Q: What does r²SCAN give for winstanleyite (TiTe3O8)?
A: The 3d-projected electron count per Ti site in the occupied bands is 1.9, the mean energy of the filled titanium 3d states measured from the valence band edge is -3.27 eV, the 5s-projected electron count per Te site in the occupied bands is 1.4, the mean energy of the filled tellurium 5s states measured from the valence band edge is -7.84 eV, the 5p-projected electron count per Te site in the occupied bands is 1.8 and the mean energy of the filled tellurium 5p states measured from the valence band edge is -4.05 eV.

Q: What does r2SCAN+U give for Ba2CoNbO6 in I4/mmm?
A: The electron effective mass for density of states calculations is 8.2 m_e, the effective density of states in the conduction band at 300 K is 5.8e+20 per cm³, the splitting between the lowest CB and the next like-spin CB is 0.00 eV, the hole effective mass m_h* is 1.3 m_e, the valence band DOS mass is 1.9 m_e and the effective valence band density of states (300 K) is 6.6e+19 per cm³.

Task: estimate the r²SCAN result for ScAuSi in P2_1/m.
Answer: 3d-projected electron count per Sc site in the occupied bands 1.9, normalized first moment of the occupied Sc 3d projected density of states about E_F -2.52 eV, 5d-projected electron count per Au site in the occupied bands 9.5, normalized first moment of the occupied Au 5d projected density of states about E_F -6.04 eV, 3p-projected electron count per Si site in the occupied bands 3.4 and normalized first moment of the occupied Si 3p projected density of states about E_F -3.69 eV

Task: estimate the r²SCAN result for Li2AgTcF8 in Cmmm.
Answer: Tc–F nearest-neighbor distance 1.93 Å, Li–F nearest-neighbor distance 2.00 Å and Ag–F nearest-neighbor distance 2.03 Å